First-principles data

1. N vacancy with added 2 H near the interface of SiO2 on GaN(1-100), z = 0.5 Å into GaN, with z = 0 at interface 1: r2SCAN (remark: one site in one model; shallow levels aren't counted; the passivant doesn't stay bonded at the defect; the defect moves or rebonds away from this site; includes a wider rearrangement of the stack) most stable defect charge state with the Fermi energy at the valence-band maximum of GaN 3 e